Simulation summary

## Sc3FeRu2Si3 (Amm2, No. 38)
WC results
remark: doubtful: it includes the strain energy of another functional's geometry
excess enthalpy over a mechanical mixture of P-62m ScRuSi and P-62m ScFeSi: 0.028 meV/atom